[r2SCAN+D3(BJ)] NaPt2Se3 [R-3m] (remark: without LO-TO splitting): top zone-centre optical mode = 228 cm^-1
[HSE06 hybrid DFT] ZnNi2In [P4/mmm] (remark: without LO-TO splitting): top zone-centre optical mode = 233 cm^-1
[PET-OMAD-S (machine-learned potential)] Ga4AlSb5 [I-4m2] (remark: without LO-TO splitting): top zone-centre optical mode = 327 cm^-1
[PET-OMat-S (machine-learned potential)] Cd3SnTe4 [I-42m] (remark: without LO-TO splitting): top zone-centre optical mode = 132 cm^-1
[PET-MAD-S 1.6 (machine-learned potential)] Ag2PbI4 [C2/m] (remark: without LO-TO splitting): top zone-centre optical mode = 121 cm^-1
[PET-OMAD-S (machine-learned potential)] ordered Sc0.5In0.5N [R-3m] (remark: without LO-TO splitting): top zone-centre optical mode = 618 cm^-1
[DFT (PBEsol)] Bi2TaNbO8 [P2] (remark: without LO-TO splitting): top zone-centre optical mode = 744 cm^-1
[GAM] Pt2CuAl [Pmmm] (remark: without LO-TO splitting): top zone-centre optical mode = 313 cm^-1
[r2SCAN+D3(BJ)] C2INO [P-1], under an applied pressure of 4 GPa (remark: without LO-TO splitting): top zone-centre optical mode = 2273 cm^-1
[DFT-LDA] TaTe4 [P4/mcc] (remark: without LO-TO splitting): top zone-centre optical mode = 185 cm^-1
[DFT (PBEsol)] ScMnAsO [P4/nmm], ε_biax = +1% in the (001) plane (remark: without LO-TO splitting): top zone-centre optical mode = 540 cm^-1
[HSE06 hybrid DFT] NaAgHgGeSSe3 [P1], +2% biaxial strain in the (010) plane, other dimensions held (remark: without LO-TO splitting): top zone-centre optical mode = 354 cm^-1
[r2SCAN meta-GGA] Co4NiPtGa6 [I4/mmm], under an applied pressure of 10 GPa (remark: without LO-TO splitting): top zone-centre optical mode = 316 cm^-1
[r2SCAN meta-GGA] Sr3Al2As3P [C2], [100] axis strained uniaxially by -2.4% (remark: without LO-TO splitting): top zone-centre optical mode = 388 cm^-1
[DFT (PBEsol)] Ba3OS2 [P-3m1] (remark: without LO-TO splitting): top zone-centre optical mode = 294 cm^-1
[GFN1-xTB (tight binding)] Cu2CdCl4 [P-42m] (remark: without LO-TO splitting): top zone-centre optical mode = 255 cm^-1